At the HSE12s level, the (110) surface of La2RhSn4 (Amm2) (6.5 Å film) shows a work function of 3.76 eV.
According to HSE06, the (101) face of Al5Pd4Co (P4/mmm) (thickness t = 8.7 Å) (remark: doubtful) has a work function of 4.20 eV.
According to HSE06, the (100) face of NiEuGe3 (I4mm) (thickness t = 6.4 Å) has a work function of 4.10 eV.
According to EV93, the (010) face of NiZr2Si2 (C2/m) (thickness t = 7.7 Å) has a work function of 3.66 eV.
At the PBEsol level, the (100) surface of Z-phase TaCrN (P4/nmm) (6.0 Å film) shows a work function of 4.26 eV.
According to r²SCAN, the (001) face of scandium monogermanide (I4_1/amd) (thickness t = 10.0 Å) has a work function of 2.83 eV.
According to PBEsol, the (100) surface of Ba2Sr3Ca4 (C2/m) (8.3 Å film) has a work function of 2.60 eV.
According to HSE06, a (110) film of AgAuSc (thickness ≈ 7 Å, Pd substituted for the outermost Ag) has a work function of 3.82 eV.
At the rVV10 level, a sheet of titanium monofluoride (R-3m) (thickness 1 layer) shows a work function of 4.44 eV.
At the vdW-DF3-opt1 level, the (110) face of AuPt3 (P4/mmm) (thickness t = 5.9 Å) shows a work function of 5.85 eV.
According to r²SCAN, the (11-20) face of ordered In0.75Ga0.25N (R-3m) (thickness t = 4.8 Å) (remark: doubtful) has a work function of 4.67 eV.
At the r²SCAN level, the (100) face of AlAg3 (C2/m) (thickness t = 6.0 Å) shows a work function of 4.32 eV.
According to HSE12s, the (10-10) face of V2Nb (P6_3/mmc) (thickness t = 8.7 Å) has a work function of 3.90 eV.
According to AM05, the (010) surface of Ca2YAu2AgIn3 (Amm2) (13.5 Å film) has a work function of 2.51 eV.
According to HSE06, the (101) face of AlTa2 (I4/mcm) (thickness t = 5.9 Å) has a work function of 4.21 eV.
According to MS-PBEl, the (11-20) surface of Zr2TaC2N (P3m1) (9.7 Å film) has a work function of 2.94 eV.
According to SOGGA, the (100) surface of Mn2Pt5Zn (Pbam) (13.6 Å film) has a work function of 4.58 eV.
According to r²SCAN, the (110) face of MoV (Fd-3m) (thickness t = 17.2 Å) has a work function of 4.71 eV.
According to optB88-vdW, a (10-10) film of ZnRhY (thickness t ≈ 12 Å (ordered-cell indices), Co substitution at the outermost Rh sites) has a work function of 3.28 eV.
According to vdW-DF3-opt2, the (100) face of AgPdSrSi2 (I-4m2) (thickness t = 4.3 Å) has a work function of 3.63 eV.
At the PBEsol level, a (10-10) film of Ca3PtAl3Sn2 (about 12 Å thick (on the ordered crystal's own axes), with Li for the outermost Ca) shows a work function of 4.20 eV.
At the vdW-DF-cx level, a (111) film of Ti3Ga (about 9 Å thick, with Al for the outermost Ga) shows a work function of 4.15 eV.
At the HSE06 level, the (010) face of Rh2Ca2Sb (C2/c) (thickness t = 11.3 Å) shows a work function of 3.42 eV.
At the r²SCAN level, the (100) face of AlNi5Pt6 (C2/m) (thickness t = 6.5 Å) (remark: doubtful) shows a work function of 4.98 eV.
At the MS-PBEl level, the (110) surface of MnFeAs (F-43m) (9.6 Å film) (remark: doubtful) shows a work function of 4.23 eV.
According to PBEsol+SOC, the (001) surface of PuSb (Fm-3m) (9.2 Å film) has a work function of 3.89 eV.
At the r²SCAN level, the (100) surface of Pt2GeSn (Pmmn) (11.9 Å film) shows a work function of 4.70 eV.
At the HSEsol level, the (010) face of Nb3Ti2N5 (C2/m) (thickness t = 6.5 Å) shows a work function of 2.59 eV.
At the r²SCAN level, the (100) face of W4TaTi (Cmmm) (thickness t = 6.7 Å) shows a work function of 4.80 eV.
According to LDA, the (110) face of Al2CuNi (Fm-3m) (thickness t = 4.1 Å) has a work function of 4.89 eV.
At the PBEsol level, the (11-20) face of YCaSeS (R3m) (thickness t = 7.9 Å) shows a work function of 2.65 eV.
At the r²SCAN level, the (110) surface of MoPd8 (I4/mmm) (11.6 Å film) shows a work function of 4.81 eV.